Calculated properties

We ran r2SCAN+rVV10 on cubic mercury zinc indium selenide HgZnIn4Se8 [#216] and found that its magnetic moment is 0.00 μB per atom.
We ran hybrid DFT (HSE06) on KSrPO4 [Pnma] and found that its calculated band gap is 7.10 eV.
We ran DFT (r2SCAN) on tetragonal Al4SnSb2Te [#111] and found that its shear modulus is 30 GPa and its Young's modulus is 74 GPa.
We ran r2SCAN+rVV10 on hexagonal Tl4AlBr3Cl4(12-31) surface [#173] and found that its surface energy is 0.21 J/m².